Calculated properties

1. Hf-Nb-Zn compound HfNbZn<sub>2</sub> (P4/mmm, no. 123), neutral V<sub>Hf</sub>, supercell size: 32 atoms, reference: pure elements: r²SCAN+D3(BJ)-ATM+SOC defect formation energy 2.8 eV
2. Sr-Mg-Ag compound SrMgAg<sub>5</sub> (I-4m2, no. 119), neutral Sr<sub>i</sub>, supercell size: 28 atoms, reference: pure elements: DFT-r2SCAN defect formation energy 3.9 eV